Simulation summary

an adatom of I on free-standing monolayer 2H-MoS2 was studied in HSE, where its preferred charge state when the Fermi level lies at the middle of the band gap equals 0.00 e, its highest stable charge state equals 1 e and its most negative stable charge state equals -1 e.
Within HSE, substrate-free 1L 2H-WSe$_{2}$ containing an intralayer Ti interstitial is found to have a preferred charge state when the Fermi level lies at the middle of the band gap of 0.00 e, a highest stable charge state of 1 e and a most negative stable charge state of -1 e.
Within dielectric-dependent range-separated hybrid r²SCAN, Si on an inner site of N in free-standing monolayer MoSi2N4 is found to have a preferred charge state when the Fermi level lies at the middle of the band gap of -1 e, a highest stable charge state of 0.00 e and a most negative stable charge state of -1 e.
Within rev-vdW-DF2, a divacancy formed by removing two adjacent S atoms from the same plane of a free-standing GaS monolayer is found to have a preferred charge state when the Fermi level lies at the middle of the band gap of 0.00 e.
Within HSE, Au substitutional at the Te site of freestanding single-layer 2H-MoTe$_{2}$ is found to have a preferred charge state when the Fermi level lies at the middle of the band gap of 0.00 e, a highest stable charge state of 1 e and a most negative stable charge state of -1 e.
Within r²SCAN+rVV10, an adatom of Cl on free-standing monolayer phosphorene is found to have a preferred charge state when the Fermi level lies at the middle of the band gap of 0.00 e.
Within dielectric-dependent range-separated hybrid r²SCAN, Ta substitutional at the W site of freestanding single-layer 2H-WTe$_{2}$ (remark: a charge is only barely stable) is found to have a preferred charge state when the Fermi level lies at the middle of the band gap of -1 e, a highest stable charge state of 1 e and a most negative stable charge state of -1 e.
Within HSE, Mg substituting for B in free-standing single-layer h-BN (remark: a charge is only barely stable) is found to have a preferred charge state when the Fermi level lies at the middle of the band gap of -1 e, a highest stable charge state of 1 e and a most negative stable charge state of -1 e.